DFT results

Formula & Symmetry & System & Method & Result \\
\hline
Zr$_{2}$CoNiPb$_{2}$ intermetallic & P$\bar{4}$m2, tetragonal & - & DFT (LDA) & electronic DOS in a window of about ±0.2 eV centered on the Fermi energy 1.263 states/eV per atom; max. atomic spin moment m$_{s}$ 0.000 μ_B \\
ordered Hf$_{0.5}$Ti$_{2.5}$C$_{2}$ & P3m1, trigonal & at 4 GPa & rev-vdW-DF2 & electronic DOS in a window of about ±0.2 eV centered on the Fermi energy 0.332 states/eV per atom \\